Calculated properties

| compound | space group | system | theory | remark | result | experiment |
|---|---|---|---|---|---|---|
| orthorhombic LaTl$_{2}$Cl$_{5}$ | Pnma | - | r²SCAN+rVV10 | - | density ρ 5.33 g cm⁻³; decomposition energy ΔE$_{d}$ (compound minus competing phases) -7 meV per atom; atomization energy per atom 4.00 eV atom⁻¹ | LaTl2Cl5 (Pnma): density 5.16 g/cm³ (single crystal, Ce-doped) |
| cubic Ta$_{7}$C$_{8}$ | Fm-3m | spin-unpolarized | r²SCAN | - | density ρ 12.95 g cm⁻³; atomization energy per atom 8.21 eV atom⁻¹; density of states at the Fermi level 0.197 per eV per atom | - |
| Zn2InSbN4 | Pmn21 | - | the study of doping limits (r²SCAN+rVV10, against HSE06's band edges) | - | p-type Fermi level limit above E$_{v}$ 0.88 eV; n-type doping limit (E$_{CBM}$ − E$_{F}$) -0.43 eV | - |
| orthorhombic GaNa$_{3}$SiO$_{5}$ | Pna2$_{1}$ | - | derived from HSE06, and from the study of self-trapping (r²SCAN, with the carrier's self-interaction removed), with any spin-orbit correction | - | calculated energy gap, corrected for any spin-orbit coupling, minus the depth of the self-trapped hole (STH) state measured from the VBM 2.64 eV | - |
| orthorhombic TiY$_{2}$O$_{5}$ | - | - | r²SCAN | - | compression modulus 148 GPa | - |
| cubic Cu$_{3}$LaO$_{4}$ | Pm-3n | - | r²SCAN | - | calculated band gap 0.00 eV | - |
| Ce2O2S | P-3m1 | - | r²SCAN+rVV10 | the magnetic order is undecided | net magnetization 0.00 μB per atom | - |
| monoclinic Cu$_{2}$GeO$_{3}$ | Cc | - | the study of doping limits (r²SCAN, against HSE06's band edges) | - | n-type doping limit (E$_{CBM}$ − E$_{F}$) 0.69 eV; p-type Fermi level limit above E$_{v}$ -0.31 eV | - |